DFT results

TaNbCN (space group Pmm2) | PBE | mean density of states in a window of roughly ±0.4 eV centred on E_F: 0.529 states/eV per atom | G_VRH: 184.1 GPa | polycrystalline Young's modulus (Hill): 458.9 GPa | Poisson's ratio ν_H in the Hill approximation: 0.246
RuFe (space group Pm-3m, no. 221), (110)-oriented surface, d_slab = 4.2 Å | PBE | work function φ: 4.7 eV
InTe (space group P63/mmc, no. 194), (10-10)-oriented surface, d_slab = 3.7 Å | PBE (remark: doubtful) | mean density of states in a window of roughly ±0.2 eV centred on E_F: 0.377 states/eV per atom
Bi4Sb2Te7S2, sheet | PBEsol | electron effective mass m*: 0.11 m_e
Sn7S2Se5 (space group C2/m, no. 12), (110)-oriented surface, d_slab = 8.1 Å | PBEsol | surface energy γ: 0.4 J/m2
LaScAlGaO6 (space group R3, no. 146) | AM05 (remark: doubtful) | electron effective mass m*: 3.32 m_e
ordered Hf0.5Zr0.5Si0.5Ge0.5O4 (space group I-4, no. 82) | PBE | formation enthalpy: -2.8 eV/atom
orthorhombic SrSnO3 (space group Pnma, no. 62), (100)-oriented surface, d_slab = 8.7 Å | PBE | surface energy γ: 1.1 J/m2
cubic ZnS, phosphorus on the sulfur site, with 12.5% phosphorus | r²SCAN | cell length a: 5.390 Å | mean distance between the dopant and its 4 nearest neighbours: 2.305 Å | lattice volume change on a per-atom basis: 0.184 %
ordered Ga0.5Al0.5As (space group P3m1, no. 156), (11-20)-oriented surface, d_slab = 6.1 Å | PBEsol | VBM depth below vacuum: 5.4 eV
WO3 (space group P4/nmm, no. 129) | PBEsol | compression modulus: 187 GPa; vs expt.: WO3 (P21/c): bulk modulus = 27 GPa
ordered Ba0.5Sr0.5Zr0.5Ti0.5O3 (space group F-43m, no. 216) | PBE | harmonic mean of the directional hole effective masses: 1.234 m_e
Ga3As2N (space group Cmc21, no. 36) | LDA | average volume per atom: 18 Å³ per atom
YScSi2O7 (space group C2, no. 5), gallium on the silicon site, 1 out of 6 | PBE | cell spin magnetic moment: 1 μB | largest on-site spin moment: 0.315 μB
InGaP2 (space group Cm), neutral P interstitial, 36-atom cell | LDA (remark: doubtful) | cell spin magnetic moment: 0.500 μB | largest on-site spin moment: 0.140 μB
Ni3Sn-type LaAl3, (0001)-oriented surface, d_slab = 9.2 Å | WC (remark: doubtful) | work function φ: 3.3 eV